Simulation summary

## GaAlN2 (No. 31)
PBE results
static εr: 9.7

## GaAl4Sb5 (Cm), Hg substituting for Al (site 1 of 2), 1 in 12
PBEsol results
unit cell dimension a: 7.540 Å
b-axis length: 21.85 Å
unit-cell parameter c: 4.354 Å
⟨d⟩ from the doped site to its 4 NNs: 2.753 Å
change in average atomic volume: 0.697 %